Calculated properties

| formula | symmetry | system | theory | remark | result |
|---|---|---|---|---|---|
| GeSiN2O | Cm | neutral Vac_O (next to 2 Ge), 30-atom cell, from the pure elements | MACE-MPA-0 (machine-learned potential) | - | E_form 3.69 eV |
| AlGaO3 | R32 | neutral Vac_Ga, 40-atom cell | GGA-PBE | - | total spin magnetic moment of the cell 2.998 μ_B; largest atomic spin magnetic moment 0.406 μ_B |
| Sn2S2SeTe | P3m1 | - | r²SCAN+D3(BJ) | doubtful | DOS near EF (about ±0.4 eV) 0.177 states/eV per atom |
| Mo4W(1 0 0) | C2/m | 6.5 Å film | BLYP | - | DOS near EF (about ±0.2 eV) 1.055 states/eV per atom |
| TiRe | - | (010) film, about 9 Å thick ({110} on the underlying cubic axes), with Nb for the outermost Ti | RPBE | - | DOS near EF (about ±0.2 eV) 0.812 states/eV per atom |
| ZrHf2Se4Te2 | C2/m | nanosheet, 1 layer | PBE+D3(BJ) | - | work function Φ 4.92 eV |
| MnP-type PdSi | Pnma | (100) surface, 8.4 Å film | GGA-PBE | - | work function Φ 4.80 eV |
| SnHfS2Se2 | P2/m | under +0.5% of biaxial strain in the (100) plane | PBE+D3(BJ) | - | DOS near EF (about ±0.4 eV) 0.162 states/eV per atom |
| L12 AuPd3 | - | - | DFT-LDA | doubtful | ⟨vF⟩ 2.563 10⁵ m/s |
| Cu | Fm-3m | (311) surface, 10.8 Å film | GGA-PBE | - | DOS near EF (about ±0.2 eV) 0.266 states/eV per atom |
| ScYN2(1 1 0) | P4/mmm | 7.0 Å film | GGA-PBE | doubtful: it includes the strain energy of another functional's geometry | surface formation energy 0.91 J/m² |
| nickeline (NiAs) | P63/mmc | (10-10) surface, 9.5 Å film | GGA-PBE | - | work function Φ 4.84 eV |